DFT results

| formula | system | theory | remark | conduction band minimum below the vacuum level [eV] |
|---|---|---|---|---|
| tungsten sulfoselenide (WSeS) | free-standing 2D crystal, +0.75% uniaxial strain along the shortest lattice vector | DFT-PBE | doubtful | 3.61 |
| PtPdSe₂S₂ | free-standing 2D crystal, +1.5% uniaxial strain along the shortest lattice vector | DFT-r2SCAN | doubtful | 4.54 |
| MoWS₄ (molybdenum tungsten sulfide) | free-standing 2D crystal, strained +1.5% along both in-plane axes | DFT (LDA) | - | 4.47 |
| SnGePCl | free-standing 2D crystal, strained +1.5% along both in-plane axes | DFT-PBE | - | 4.36 |
| germanium selenide (GeSe) | free-standing 2D crystal, strained -0.5% along both in-plane axes | DFT-r2SCAN | doubtful | 3.34 |
| HfZrS2Se2 | sheet | DFT-r2SCAN | - | 5.27 |
| germanium monoxide (GeO) | free-standing 2D crystal | DFT-HSE06 | - | 2.91 |
| In₃GaSe₃S | free-standing 2D crystal, strained -2.4% along both in-plane axes | HSE06@PBE | doubtful | 3.54 |